compound & case & theory & result \\
\hline
aqueous species SnCl$_{3}$⁻ & trigonal pyramidal, spin multiplicity 1 & ωB97M-V/SMD//B3LYP-D4 with no outer waters & Sn-Cl bond order (Wiberg) 0.64 \\
uncharged aqueous species [SnCl(OH)$_{3}$(H$_{2}$O)$_{2}$] & distorted octahedral coordination, spin singlet & ωB97M-V/SMD//B3LYP-D4 with no outer waters & Sn-Cl bond order (Wiberg) 0.65; min. Sn–O(hydroxo) Wiberg bond order (WBO) 0.60; WBI_max(Sn–OH) 0.61; min. Sn–O(aqua) Wiberg bond order (WBO) 0.26; largest Sn–O(water) Wiberg bond index 0.28 \\